First-principles data

anatase TiO2 with 1 Zn for Ti and 1 O vacancy in 16 formula units, lowest arrangement found, stress-free, space group Pm by r²SCAN+rVV10 (remark: not checked against measurements) → avg. bond distance for Ti 1.932 Å, effective number of neighbours coordinating titanium 5.7, avg. bond distance for Zn 2.023 Å, effective number of neighbours coordinating zinc 4.6
wurtzite Ga0.75Sc0.25N with In on 16.7% of the cation sites, stress-free, one quasi-random Ga28Sc12In8N48 cell, single domain by r²SCAN+rVV10 (remark: not checked against measurements) → piezoelectric stress coefficient e33 1.51 C/m², piezoelectric stress coefficient e31 -0.55 C/m², piezoelectric stress coefficient e15 -0.30 C/m², substrate-clamped piezoelectric coefficient (e31,f) -1.26 C/m²
Al (Fm-3m), in shear on (111) along [11-2], other stresses relaxed by DFT (r2SCAN) (remark: this method missed its lab check; in r2SCAN an instability sets in before the peak) → ideal shear strength τ_max (first peak of true stress vs. strain) 4.15 GPa, τ_ideal/G 0.102
phosphosilicate glass with one P to eight Si (modelled as Si32P4O74), reaction Si-O + HCl → Si-Cl + H-O of one molecule with one Si-O bond, at one 1.61 Å bond picked as typical, with the attacked Si bonded to 4 O, and the leaving O to 2 Si at an angle of 158° to the bond, with the molecule beside it, before it reacts by r²SCAN+rVV10 (remark: the glass is a bond-switching model) → net charge on the attacked Si by Bader partitioning 3.28 e, net Bader charge on the departing O -1.64 e, atoms-in-molecules (AIM) net charge of the molecule's chlorine -0.39 e, Bader charge on the transferred H atom 0.38 e
cleavage of the Al–CH3CH(CH2)CH3 bond in adsorbed Al(CH3CH(CH2)CH3)F2, yielding AlF2* + CH3CH(CH2)CH3*, on Al/Rh-terminated RhAl(110) by r²SCAN+rVV10//rev-vdW-DF2 (remark: the same calculation in rev-vdW-DF2 missed its lab check) → transition-state energy relative to the adsorbed reactant 0.33 eV, transition-state energy relative to the gas-phase reactant -1.95 eV
subsurface B interstitial in Mo(110), B coverage of 1.8 atoms/nm², most favorable site 2.15 to 4.3 Å beneath the surface by rev-vdW-DF2 (remark: this method missed its lab check on pure metals) → incorporation energy of B with μ_B = E(BH3) − 3/2 E(H2) (gas-phase molecules, negative when exothermic) 0.45 eV, energy relative to the adsorbed state B* 1.39 eV
pristine C54 TiSi2(001), surface Ti atom (bonded to 8 Si, and to F of the adsorbate; 0.1 Å above the adsorbate-free surface's top heavy atom) beside adsorbed atomic F, at a coverage of 0.64/nm² by r²SCAN on r²SCAN+rVV10 geometries (remark: the thin slab distorts; the surface is metastable, as it has a lower form) → ground-state QTAIM charge of Ti 1.50 e, Bader charge of Ti with the core hole (hole charge included) 1.09 e
cubic carbon (Fd-3m, no. 227), Cl_i defect, defect charge +1, concentration 1e20 cm⁻³, carrier-phonon scattering not included by HSE06 (partly with r²SCAN force constants) + T-matrix and Boltzmann transport (remark: the same calculation in r2SCAN missed its lab check on dopants that give free carriers; from a small supercell, whose images affect the defect strongly) → average rate of phonon scattering by defects at 4 THz 1.4 ns⁻¹, average rate of phonon scattering by defects at 6 THz 110 ns⁻¹, average rate of phonon scattering by defects at 8 THz 46 ns⁻¹, average rate of phonon scattering by defects at 12 THz 190 ns⁻¹, average rate of phonon scattering by defects at 16 THz 150 ns⁻¹, average rate of phonon scattering by defects at 24 THz 150 ns⁻¹
NH3 adsorbed on a clean 4H-SiC (11-20) slab, coverage 0.93 × 10¹⁴ cm⁻², molecular state by r²SCAN+rVV10 → slab deformation energy 0.24 eV, molecular deformation energy on adsorption 0.06 eV, interaction term of the adsorption energy, with adsorbate and surface in their deformed geometries -2.67 eV, non-local van der Waals contribution to the adsorption energy -0.16 eV, ΔE_ZPE on adsorption 0.13 eV, maximum adsorbate vibrational wavenumber (harmonic approximation) 3520 cm⁻¹
oxidation of the Ge–Ge bond in the Ge model cluster GeH2F-GeH3 by aqueous H2O2, 3 additional explicit water molecules, 1 M etchant, stepwise oxidation by ωB97M-V/SMD//B3LYP-D4 (remark: this method missed its lab check; ωB97M-V's barriers for Ge and SiGe are far above those from measured etch rates) → gas-phase electronic contribution to the activation free energy at 25 °C 55.9 kJ mol⁻¹, ΔΔG‡_solv (continuum model, 25 °C) 26.1 kJ mol⁻¹, ZPE contribution to ΔG‡ at 25 °C -0.5 kJ mol⁻¹, thermal enthalpy contribution to the Gibbs free energy of activation at 25 °C 1.9 kJ mol⁻¹, −TΔS‡ at 25 °C 47.3 kJ mol⁻¹
the aqueous reaction Si(CH3)(NH2)2(NHSiH3) + HF → SiF(CH3)(NH2)2 + SiH3(NH2), undissociated molecules at 1 mol/L in pure water, no explicit solvent by DLPNO-CCSD(T)/CBS//B3LYP-D4 plus ωB97M-V/SMD solvation (remark: checked against only a few measurements; the continuum hydrates HF too weakly) → Gibbs free energy change for the reaction at 25 °C -84.4 kJ mol⁻¹
bare CoSi2(111), ending in a Si-Co-Si trilayer, C atom (bonded to 2 H and C, and to Si of the surface; one of 2 alike) of intact adsorbed C2H4, coverage 0.91 per nm² by r²SCAN ΔSCF on r²SCAN+rVV10 geometries (remark: not checked against measurements) → work-function-corrected C 1s BE shift (adsorbate-free surface Φ added) relative to C bonded to 2 H and C in gas-phase C2H4 -2.07 eV, initial-state component of the C 1s binding-energy shift with respect to C bonded to 2 H and another C in the free C2H4 molecule (vacuum-referenced by adding the adsorbate-free surface's work function) 1.05 eV, final-state term of the C 1s CLS (ref. C bound to 2 H and C in C2H4 gas, adsorbate-free surface WF added) -3.12 eV
NHMe2/Cu(100) (bare surface), coverage 0.99 × 10¹⁴ cm⁻², molecular state by r²SCAN+rVV10 → shortest interfacial N-Cu bond, adsorbate N to substrate Cu 2.10 Å, largest Δr(C–N) upon adsorption 0.019 Å
a-InGaZnO4 at a low density of 4.75 g/cm³, Ga atom (bonded to 4 O at 1.82 to 1.86 Å), undefected host, quenched structure no. 7 by HSE06 on r²SCAN geometries (remark: such values missed their lab check; a learned potential made the glass; the sign means little, as η is near 1) → ⁷¹Ga quadrupole coupling C_Q (eQV_zz/h) -10.7 MHz
a-InZnO (In:Zn = 1:5), O atom (bonded to 2 In and 2 Zn; 3.06 Å from the defect) at an O vacancy holding two H (charge +2; as one H on metal and a hydroxyl; the missing O was bonded to 3 In; nearest metals In at 2.1 Å, In at 2.2 Å, In at 2.9 Å, Zn at 3.5 Å and In at 3.6 Å) by DFT (r2SCAN) (remark: such values missed their lab check; a learned potential made the glass) → ¹⁷O quadrupolar coupling constant C_Q -3.61 MHz, asymmetry ηQ of the quadrupole coupling tensor 0.47
β-Si3N4 (P63/m), Mn on Si's site, net spin 2 μB at charge +1 and 3 μB at charge 0 by HISS → ΔQ (+1/0) 1.10 amu^½ Å, largest shift in atomic position between the relaxed +1 and 0 charge states 0.11 Å
amorphous AlN, one N2 molecule by r²SCAN+rVV10 (remark: not checked against measurements; a learned potential made the glass; for the intact gas, which may also react with the glass; in some cells the gas is partly an ion, which semilocal DFT favours) → E_sol (most stable site, vs. free gas, < 0 if bound, median of 5 cells) 2.52 eV, energy of solution from the free gas into the most stable site, zero-point energy included (negative if bound, median of 5 simulation cells) 2.60 eV
Si-terminated NbSi2(10-12) slab with I substituted at one Si site 4.1 Å below the surface by rev-vdW-DF2 → I height above the topmost atoms of the clean surface -4.08 Å, Δr(I) relative to the lattice site 0.06 Å, minimum I–Nb interatomic distance 2.67 Å, minimum I–Si interatomic distance 2.82 Å, Bader charge on I -0.52 e, maximum displacement of the host atoms 0.30 Å
alpha-quartz silica (P3221, no. 154), nearest-neighbor B_Si–Al_Si pair, charge -1, spin 1/2, about C1 symmetry, nucleus: O with 1 B at 1.44 Å and 1 Si at 1.59 Å, 2.35 Å from the atom with the most spin by hybrid DFT (HSE06) (remark: HSE06, which gave the structure, may spread the hole too far) → p-orbital spin population in the atom's PAW sphere 0.044 electrons
anatase TiO2 with 2 Y for Ti and 1 O vacancy in 8 formula units, lowest arrangement found, stress-free, space group P1, the ideal anatase cell's axes a ≤ b, single domain at 0 K and fixed strain by r²SCAN+rVV10 with PBEsol's Born charges and ε∞ (remark: this method missed its lab check; the anatase cell is probably only metastable; the anatase cell is partly reconstructed) → average static dielectric constant 20.9, εs along a 17.0, zero-frequency dielectric constant for E ∥ b 23.7, static permittivity εc 21.8
the aqueous equilibrium [Ni(C2H3O2)(H2O)5]⁺ + C2H3O2⁻ ⇌ [Ni(C2H3O2)2(H2O)3] + 2 H2O, ligand, in any protonation state: acetate by r²SCAN-D4/SMD//B3LYP-D4 with 12 explicit outer waters (remark: the same calculation in ωB97M-V/SMD missed its lab check; the method's mean absolute error on like measurements is 1.9 log units) → log10 of the stability constant at 25 °C -0.1
clean W(110) surface, surface W atom (bonded to 10 W, and to Cl of the adsorbate; level with the adsorbate-free surface's top heavy atom; one of 3 alike) beside intact adsorbed SiHCl3, at a coverage of 0.88/nm² by r²SCAN on r²SCAN+rVV10 geometries (remark: at best metastable, as a reacted form is lower) → ground-state QTAIM charge of W 0.04 e, Bader charge of W with the core hole (hole charge included) -0.54 e
F–H bond scission in HF* to give F* and H* on Si-terminated hexagonal MoSi2(10-11) by harmonic transition-state theory on RPBE//rev-vdW-DF2 → log10 k_fwd (s⁻¹) at 200 °C 7.0, log10 k_fwd (s⁻¹) at 300 °C 7.7, log10 k_fwd (s⁻¹) at 400 °C 8.2, lg(k_rev/s⁻¹) at 300 °C, site-normalised, unit coverages -1.7, log10 of the reaction probability per incident gas molecule at 300 °C -5.6
hydroxylated (-111) surface of monoclinic HfO2 with 2.3 terminal OH/nm² and 2.3 bridging OH/nm², band of the bend of OH bonded to two Hf (the highest in wavenumber of 5 such; one mode per cell) at the reacting site after the step O-HfCl3* + H2O → O-HfCl2(OH)* + HCl (earlier: HfCl4 binds at O-H and loses Cl as HCl), cell area 1.3 nm² by r²SCAN+rVV10 (remark: such values missed their lab check in r2SCAN+rVV10; the product may have lower forms) → harmonic frequency ω 827 cm⁻¹, harmonic wavenumber ν̃ of the deuterated analogue (D instead of H) 609 cm⁻¹
H-terminated Si(100)-(2×1) (one H per dimer atom), etch step F2(g) → F (on a further Si and a further Si) + F (on a further Si), with the surface's Si-Si and Si-Si parted (the first reaction of F2 near the Si-O back bond of (*O)2(*SiH)SiH; O inserted in two of its back bonds), 1.18 nm² surface cell by r²SCAN+rVV10 (remark: its k-points omit Γ, so the gap may be too wide) → calculated E_gap (thin slab, incl. surface states, before reaction) 1.78 eV, calculated Eg of the thin slab with adsorbed products, surface states included 1.06 eV
hexagonal ruthenium (P63/mmc, no. 194), self-supporting film (orientation (10-10), thickness 1.17 nm), atomic layers: 10, termination: Ru on both faces, cut 0.78 Å above the adjacent layer, top-face adsorbate: ordered N, 8.7 at./nm² by RPBE on rescaled r²SCAN geometries (remark: not checked against measurements) → adsorption energy per N atom relative to ½ N2 (negative = bound, no ZPE) -0.09 eV
oxidation by aqueous HO2⁻ of the Si–H bond in silicon modeled as a SiH(SiH3)2–H cluster, 1 further explicit water, etchant at 1 mol/L, multistep oxidation by ωB97M-V/SMD//B3LYP-D4 (remark: this method missed its lab check; with so few waters the separated reactants lie too high, so the etchant seems too reactive) → Gibbs free energy of the reactant complex relative to the separated reactants at 25 °C 25.4 kJ mol⁻¹, ΔG of the adduct intermediate with respect to the separate reactants at 25 °C 9.6 kJ mol⁻¹, ΔG(separated reactants → product complex) at 25 °C -413.4 kJ mol⁻¹
amorphous Si2N2O with surface NH2 (1.7 nm⁻²), OH (3.4 nm⁻²) and NH (3.4 nm⁻²), band of the O-H stretch of OH bonded to Si (the higher in wavenumber of 2 such; one mode per cell), cell area 1.2 nm² by rev-vdW-DF2 (remark: one small patch, and a learned potential made the glass) → mean internuclear distance r of the bonds taking part in the stretch 0.974 Å
interstitial H in amorphous In-Ga oxide (In:Ga = 1:5), 180-atom sample no. 6, Fermi level at the conduction band minimum, against ½H2 by hybrid DFT (HSE06) (remark: a learned potential made the glass; not checked against measurements; includes a lasting rearrangement of the glass) → lowest formation energy over all sites for a hydroxyl next to two trapped electrons at charge -1 0.06 eV
a 4-atom Al cluster on bare NiAl(110), lowest form found, unreacted with the surface by r²SCAN+rVV10 (remark: this method missed its lab check; a larger cell may hold a lower, longer shape) → island binding energy per atom with respect to well-separated adatoms (> 0 if bound) 0.30 eV, energy cost of splitting off one atom as an isolated adatom 0.47 eV, formation energy per metal atom (reference: bulk metal) -0.03 eV, E_bind per atom, free-atom reference (positive = stable) 3.76 eV, binding energy relative to separate adsorbed clusters of 2 and 2 atoms (positive if bound) 0.46 eV
zinc-blende GeSi (F-43m), interstitial Fe by hybrid DFT (HSE06) → nearest-neighbour Fe–Si distance, charge state +1 2.43 Å, nearest-neighbour Fe–Si distance, charge state 0 2.37 Å
Te-doped InP (F-43m, 3.1×10²⁰ cm⁻³, 1.56% of P sites substituted), neutral dopants in a periodic supercell, lattice constants fixed at the undoped r2SCAN+rVV10 values, without SOC by TASK on r²SCAN geometries (remark: the same calculation in HSE06 missed its lab check; the sampled k-points may miss some valleys) → optical bandgap increase of the undoped host with as many excess electrons in a homogeneous neutralizing background 0.703 eV, optical effective mass m*_opt of the dopant-free host with as many extra electrons and a uniform neutralizing background 0.266 m₀, bare plasma energy of the jellium-doped host at the same electron density 1.26 eV